Computed values

Task: estimate the PBEsol result for BaNiTe2O8 in R-3, #148 (remark: doubtful: the gap is so narrow that the bands may be inverted).
Answer: mean electron mass 0.43 m_e

Task: estimate the HSE06+D3 result for C4H12Br4FeAs in F-43m, #216 (remark: doubtful).
Answer: mean electron mass 3.41 m_e

Q: What does AM05 give for Ga2Al3BAs6 in Cm, #8 (under biaxial strain of +2.4% in the (010) plane)?
A: The mean electron mass is 0.12 m_e.

Task: estimate the rVV10 result for C6H6N2O2Te in P-1, #2.
Answer: mean electron mass 2.14 m_e

Q: What does r²SCAN+D3(BJ) give for BrI in Cmcm, #63?
A: The mean electron mass is 0.67 m_e.

Q: What does r²SCAN give for CaHfN2 in I41/amd, #141?
A: The mean electron mass is 0.18 m_e.

Task: estimate the r²SCAN result for CaSnTeO6 in P312, #149 (ε_[1-100] = +2%, uniaxial).
Answer: mean electron mass 0.42 m_e

Q: What does GFN1-xTB (tight binding) give for Mo3S5Se in P3m1, #156 (remark: doubtful: it relaxed to a cell whose proportions differ from the given one's by over 8%)?
A: The mean electron mass is 0.81 m_e.

Task: estimate the r²SCAN+D4 result for C6H4N2O4 in P21/c, #14 (under 4.5 GPa pressure).
Answer: mean electron mass 2.16 m_e

Q: What does HSE06 give for LiScTi2O6 in R3?
A: The mean electron mass is 1.54 m_e.

Task: estimate the MS-B86bl result for Fe2As2TeSe in P-1, #2.
Answer: mean electron mass 1.72 m_e

Task: estimate the LDA result for Zn2Pb2GeO8 in C2/m (on the lattice of Zn2Sn2GeO8).
Answer: mean electron mass 0.14 m_e

Task: estimate the rVV10 result for C6H4BrNO2 in P1, #1 (under 2 GPa pressure).
Answer: mean electron mass 3.75 m_e

Task: estimate the LDA+U result for NaUO3 in Pm-3m, #221.
Answer: mean electron mass 1.54 m_e

Q: What does r²SCAN give for Cs5AuO2Te in P4/mmm, #123 (ε_[001] = +1.5%, uniaxial) (remark: doubtful)?
A: The mean electron mass is 1.06 m_e.

Q: What does rVV10 give for C18H4Cl4As4S4 in P-1, #2 (ε_[001] = -1.5%, uniaxial)?
A: The mean electron mass is 3.07 m_e.

Task: estimate the rVV10 result for TiSHBr in R3m, #160 (in the TiSHCl lattice).
Answer: mean electron mass 1.14 m_e

Task: estimate the LDA result for a sheet of AgAs2BiSe6 (on the lattice of AgP2BiSe6).
Answer: mean electron mass 0.10 m_e

Q: What does r²SCAN+D3(BJ) give for C8H10N14O4 in P-1, #2 ((001) in-plane biaxial strain of +2%, no out-of-plane cell relaxation) (remark: doubtful)?
A: The mean electron mass is 4.41 m_e.

Q: What does MS1 give for Hf2TiSiO8 in P2/m (remark: doubtful)?
A: The mean electron mass is 1.27 m_e.

Q: What does r²SCAN give for Zn3Ga2Se6 in R3, #146 (under biaxial strain of -2% in the (10-10) plane)?
A: The mean electron mass is 0.19 m_e.

Task: estimate the PBEsol+D3 result for NaCaAs in F-43m, #216.
Answer: mean electron mass 0.20 m_e

Q: What does r²SCAN+rVV10 give for C2H7NS in Cc, #9?
A: The mean electron mass is 1.21 m_e.

Task: estimate the PBEsol result for a freestanding sheet of PbI2 (strained +0.5% along both in-plane axes).
Answer: mean electron mass 0.25 m_e